First-principles data

| Crystal | Case | Method | Remark | Result |
|---|---|---|---|---|
| bare W(110) slab | reaction HBpin → B(pin)* + H* (HBpin = pinacolborane), lateral cell area: 1.13 nm² | rev-vdW-DF2//r2SCAN+rVV10 | r2SCAN+rVV10 missed its lab check on barriers | ΔE‡ (from the adsorbed state) 0.09 eV; TS energy relative to separated reactants -1.76 eV |
| electron-induced cleavage of a free CF3CH2OCF2CHF2 molecule into neutral CHF2CF2OCH2, the CF3⁺ fragment ion and 2 outgoing electrons | parent molecule: 1,1,2,2-tetrafluoroethyl 2,2,2-trifluoroethyl ether | r2SCAN-D4//ωB97X-D3(BJ) | - | 0 K thermochemical limit for the reaction 12.85 eV |
| gaseous HCNH⁻ | singlet, anion of: iminomethyl radical | ωB97X-D3(BJ) | - | zero point energy (ZPE) 0.694 eV |
| electron-attachment-induced fragmentation of vapor-phase MgH(NH2) into Mg(NH2)⁻ and neutral H | - | CCSD(T)//ωB97X-D3(BJ) | not checked against measurements | 0 K thermochemical limit for the reaction 1.90 eV |
| hydroxylated α-cristobalite SiO2(101) with 4.9 single silanols per nm² | reaction O-MoCl4* + H2S → O-MoCl3(SH)* + HCl (co-reactant's ligand exchange; following O-H* + MoCl5 → O-MoCl4* + HCl; the grafted Mo is bonded to one O of the surface), 1.63 nm² slab cell | transition-state theory on r2SCAN+rVV10 | this method missed its lab check on barriers; the products lie above the transition state | log₁₀ of the rate of crossing the barrier from the gas, per free site, in s⁻¹, at p = 1 Torr and T = 100 °C 1.5; log₁₀ of the rate of crossing the barrier from the gas, per free site, in s⁻¹, at p = 1 Torr and T = 200 °C 1.5; log₁₀ of the rate of crossing the barrier from the gas, per free site, in s⁻¹, at p = 1 Torr and T = 300 °C 1.5; log₁₀ of the rate of crossing the barrier from the gas, per free site, in s⁻¹, at p = 1 Torr and T = 400 °C 1.6; base-10 logarithm of the rate constant (s⁻¹) at 100 °C, with the adsorbed state as the initial state 3.4; base-10 logarithm of the rate constant (s⁻¹) at 200 °C, with the adsorbed state as the initial state 5.4 |
| bare (100) face of Si0.5Ge0.5 reconstructed into a p(2×2) pattern of tilted dimers | recoil ejection of Ge from the surface, kick along the outward normal to the Ge atom, which has 2 Ge-Ge and 1 Ge-Si bonds to the surface and is outermost, 1.22 nm² cell at 0 K | r2SCAN | Bader's method divides the host's own bonds unreliably | pre-kick Bader charge of the kicked Ge 0.06 e; avg. Bader charge (bonded Ge neighbors, pre-kick) -0.21 e; avg. Bader charge (bonded Si neighbors, pre-kick) 0.03 e |
| amorphous InGaZnO4 of low density (4.75 g/cm³) | O atom (neighbours Ga at 1.81 Å (which has 3 O), Ga at 1.91 Å (4 O), In at 2.22 Å (5 O); 3.14 Å from the defect) at an O vacancy (charge +2; the missing O was bonded to 1 In and 1 Ga; nearest metals In at 2.4 Å, Ga at 2.5 Å, In at 3.0 Å, Ga at 3.3 Å and Zn at 3.3 Å) | LAK ΔSCF on r2SCAN geometries | not checked against measurements; a learned potential made the glass; includes a lasting rearrangement of the glass; without the cell's charged background, about 0.2 eV higher per unit of positive charge | O 1s XPS binding energy shift vs. the mean over O atoms in the defect-free film 1.14 eV |
| amorphous HfO2 with 6.7 OH per nm² | bis(cyclopentadienyl)dimethylhafnium adsorbed on a full inhibitor layer of aniline (bound by aniline + OH* → C6H6N* + H2O; 4.2 per nm²), 1.19 nm² cell | transition-state theory on r2SCAN+rVV10 | not checked against measurements; one patch of a glass that a learned potential made; with estimated vibrations | Arrhenius activation energy of molecular desorption at 250 °C 0.56 eV; log10(ν_des / s⁻¹) for desorption of the intact molecule at 250 °C 17.8; log10[k_des,mol (s⁻¹)] at 150 °C 11.1; log10[k_des,mol (s⁻¹)] at 250 °C 12.4 |